non-crystalline SiO2 carrying 4.1 OH per nm² of surface, O atom (in ClH2OSi; bonded to H and Si; donating an H bond to O) of the adsorbed product of the step O-SiHCl2* + H2O → O-SiHCl(OH)* + HCl (earlier: SiHCl3 binds at O-H and loses Cl as HCl), areal coverage of 0.69 per square nanometer by HSE06 ΔSCF on r²SCAN+rVV10 geometries (remark: its lab check passed, but had no case like this; one small patch, and a learned potential made the glass; the surface is metastable, as it has a lower form; the product may have lower forms) => O 1s XPS binding energy referred to the vacuum level of the surface before adsorption and calibrated to a single measured peak 538.25 eV, O 1s binding energy shift relative to the substrate peak 0.08 eV
non-crystalline HfO2 carrying 6.7 OH per nm² of surface, O atom (in CH3O3S; bonded to S, and to Hf of the surface; one of 2 alike) of reacted MeSO3H (split into CH3O3S (on Hf) and H (on O)), areal coverage of 0.84 per square nanometer by r²SCAN ΔSCF on r²SCAN+rVV10 geometries (remark: its lab check passed, but had no case like this; one small patch, and a learned potential made the glass; other products may be lower) => O 1s XPS binding energy referred to the vacuum level of the surface before adsorption and calibrated to a single measured peak 536.27 eV, O 1s binding energy shift relative to the substrate peak 1.92 eV, O 1s core-level shift excluding final-state screening, relative to the same line of the substrate 0.94 eV, O 1s core-level shift from the substrate line (final-state part only) 0.98 eV
non-crystalline Al2O3 carrying 7.2 OH per nm² of surface, surface O atom (bonded to H and 2 Al; donating an H bond to O; 2.5 Å below the adsorbate-free surface's top heavy atom) beside intact adsorbed GaCl3, areal coverage of 0.90 per square nanometer by HSE06 ΔSCF on r²SCAN+rVV10 geometries (remark: its lab check passed, but had no case like this; one small patch, and a learned potential made the glass; the surface is metastable, as it has a lower form; a bond of the surface opens) => O 1s XPS binding energy referred to the vacuum level of the surface before adsorption and calibrated to a single measured peak 537.98 eV, O 1s binding energy shift relative to the substrate peak 1.98 eV
bare non-crystalline InGaZnO4, surface O atom (bonded to Ga, Zn and In, and to Zr of the adsorbate; 1.7 Å below the adsorbate-free surface's top heavy atom) beside intact adsorbed Zr(NMe2)4, areal coverage of 0.86 per square nanometer by HSE06 ΔSCF on r²SCAN+rVV10 geometries (remark: its lab check passed, but had no case like this; one small patch, and a learned potential made the glass; partly dissociated, with a bond stretched by over 18%) => O 1s XPS binding energy referred to the vacuum level of the surface before adsorption and calibrated to a single measured peak 535.96 eV, O 1s binding energy shift relative to the substrate peak -0.09 eV